Computed values

Q: What does DFT (r2SCAN) give for orthorhombic EuAg2 (Imma)?
A: The total magnetic moment per atom is 2.37 μB/atom.

Task: estimate the r²SCAN+U result for BaMgNiF7 (P21/c).
Answer: total magnetic moment per atom 0.10 μB/atom

Task: estimate the r²SCAN+rVV10 result for monoclinic CsNaNpTe3 (P2_1/m).
Answer: total magnetic moment per atom 0.00 μB/atom

Q: What does DFT (r2SCAN) give for orthorhombic Ti6NbBi (Amm2)?
A: The total magnetic moment per atom is 0.00 μB/atom.

Task: estimate the DFT (r2SCAN) result for orthorhombic Ca6ZnAl2 (Immm).
Answer: total magnetic moment per atom 0.01 μB/atom

Q: What does r²SCAN+rVV10 give for monoclinic Ag2AmBr8 (C2/m)?
A: The total magnetic moment per atom is 0.00 μB/atom.

Task: estimate the r²SCAN+U result for Ca2MnO3 (I4/mmm).
Answer: total magnetic moment per atom 0.00 μB/atom

Task: estimate the r²SCAN+U+rVV10 result for monoclinic KSrMnI5 (C2/c).
Answer: total magnetic moment per atom 0.00 μB/atom

Task: estimate the DFT (r2SCAN) result for monoclinic NaTcO(PO4) (C2/c).
Answer: total magnetic moment per atom 0.00 μB/atom

Q: What does DFT (r2SCAN) give for tetragonal V3CrPt12 (P4/mmm)?
A: The total magnetic moment per atom is 0.43 μB/atom.

Task: estimate the DFT (r2SCAN) result for triclinic Yb2Te2S2O13 (P-1).
Answer: total magnetic moment per atom 0.00 μB/atom

Q: What does r²SCAN+U give for triclinic CoMnO4 (P-1)?
A: The total magnetic moment per atom is 0.00 μB/atom.

Task: estimate the DFT (r2SCAN) result for cubic Rb4PbPa3O12 (Im-3m).
Answer: total magnetic moment per atom 0.05 μB/atom

Task: estimate the DFT (r2SCAN) result for tetragonal Ni12ZnGa3 (P4/mmm).
Answer: total magnetic moment per atom 0.27 μB/atom

Task: estimate the DFT (r2SCAN) result for tetragonal Zr4NiGe (P4/mcc).
Answer: total magnetic moment per atom 0.05 μB/atom

Q: What does DFT (r2SCAN) give for hexagonal Co6RhIr (P-6m2)?
A: The total magnetic moment per atom is 1.61 μB/atom.

Q: What does r²SCAN+U give for trigonal Sr3Nb2MoO9 (P-3m1)?
A: The total magnetic moment per atom is 0.13 μB/atom.

Q: What does r²SCAN+U give for monoclinic MnGeF6 (P2_1/c)?
A: The total magnetic moment per atom is 0.00 μB/atom.

Q: What does DFT (r2SCAN) give for monoclinic V4P3 (C2/m)?
A: The total magnetic moment per atom is 0.00 μB/atom.

Task: estimate the DFT (r2SCAN) result for MgFeIn4 (Pmma).
Answer: total magnetic moment per atom 0.00 μB/atom

Q: What does DFT (r2SCAN) give for tetragonal Hf2Co2Pt (P4/mbm)?
A: The total magnetic moment per atom is 0.30 μB/atom.

Q: What does r²SCAN+rVV10 give for monoclinic Gd(NO3)3 (P2_1/c)?
A: The total magnetic moment per atom is 0.00 μB/atom.

Q: What does r²SCAN+rVV10 give for Cs2CrNp2Se6 (C2/m)?
A: The total magnetic moment per atom is 0.91 μB/atom.

Task: estimate the DFT (r2SCAN) result for hexagonal CaLa2Ni6 (P6/mmm).
Answer: total magnetic moment per atom 0.00 μB/atom

Task: estimate the r²SCAN+U result for tetragonal Cs2CoF4 (I4/mmm).
Answer: total magnetic moment per atom 0.00 μB/atom

Task: estimate the DFT (r2SCAN) result for Ce8TaS17 (C2/m).
Answer: total magnetic moment per atom 0.12 μB/atom

Task: estimate the r²SCAN+rVV10 result for triclinic C12H16Cl2MnN2O3 (P-1).
Answer: total magnetic moment per atom 0.00 μB/atom

Q: What does r²SCAN+rVV10 give for monoclinic KCeInSe3 (P2_1/m)?
A: The total magnetic moment per atom is 0.12 μB/atom.

Task: estimate the r²SCAN+U result for monoclinic InCr2F6 (C2).
Answer: total magnetic moment per atom 0.00 μB/atom

Q: What does r²SCAN+U+rVV10 give for tetragonal Rb4Cu3Br10 (I4/mmm)?
A: The total magnetic moment per atom is 0.02 μB/atom.

Q: What does DFT (r2SCAN) give for orthorhombic VMn2Pd6 (Fmmm)?
A: The total magnetic moment per atom is 0.00 μB/atom.

Task: estimate the DFT (r2SCAN) result for monoclinic K2Tl3PuO6 (C2/m).
Answer: total magnetic moment per atom 0.00 μB/atom